Computed values

At the HSE06+D3 level, bismuthinite (Bi₂S₃) (+3.6% [010]/[100] shear strain) shows a computed VBM–CBM gap of 2.1 eV. As measured, unstrained Bi2S3 (Pnma) has a band gap of 1.3 eV (direct).